DFT results

Q: What does HISS give for an O vacancy near the interface of amorphous HfO2 on single-layer WSe2 (d = 5.0 Å from interface 2 into a-HfO2, local coordination 3 × Hf) (remark: one site in one model; shallow levels aren't counted; the defect moves or rebonds away from this site; a lower structure may be missing)?
A: The stable charge across the gap of monolayer WSe2 is 2 e.